compound & symmetry & case & method & remark & result \\
\hline
PtNiSi2 & P4mm & (110) surface, 6.9 Å film & LDA & doubtful: it includes the strain energy of another functional's geometry & γ_surf 1.09 J/m² \\
Hf3S5Se & #146 & two-dimensional structure, thickness of 3 layers & r2SCAN+D3(BJ) & - & cleaving energy 0.34 J/m² \\
WMoSeTe3 & C2/m & - & PBEsol & - & calculated E_g 0.69 eV \\
Na2AgBi3S6 & #2 & neutral Bi monovacancy (site 1 of 2), 24 atoms per supercell, pure elements as reference & PBE+D3(BJ) & doubtful: it includes the strain energy of another functional's geometry & ΔE_f 3.40 eV \\
AgTe2Se & #139 & - & PBEsol & - & formation energy from the elements -0.02 eV atom⁻¹ \\
SnSi3O8 & Cmmm & Al substituting for Si (site 1 of 2), 1 in 6 & PBEsol & - & calculated largest eigenvalue gap in the neighborhood of the Fermi level 3.652 eV; calculated E_LUMO − E_HOMO 0.000 eV \\
Sn4As3 & #166 & - & PBE+D3(BJ) & doubtful: it includes the strain energy of another functional's geometry & formation energy from the elements -0.13 eV atom⁻¹ \\
Mn2CoAu & P4/mmm & - & PBEsol & not the ground state & formation energy from the elements 0.08 eV atom⁻¹ \\